{"formula": "Ti7TaN8", "sg": "Fm-3m", "xc": "PBEsol + SOC", "superconducting energy gap [meV]": 2.1, "relative variation of the superconducting energy gap Δ [%]": 38, "London penetration depth λL [nm]": 34, "coherence length [nm]": 40, "phonon-enhanced Sommerfeld coefficient [mJ/(K² mol of formula units)]": 28, "sum of the spin-up and spin-down DOS at the Fermi energy [per eV per atom]": 0.41}
{"formula": "C1 Ho2 N2 O2", "sg": "P-3m1", "xc": "r²SCAN", "largest phonon frequency in the Brillouin zone [cm^-1]": 2234, "maximum longitudinal phonon frequency at the Gamma point [cm^-1]": 2234, "average phonon wavenumber [cm^-1]": 455, "Debye temperature from the mean phonon frequency [K]": 874, "widest gap in the phonon density of states [cm^-1]": 718, "zero-point energy [meV/atom]": 84.7}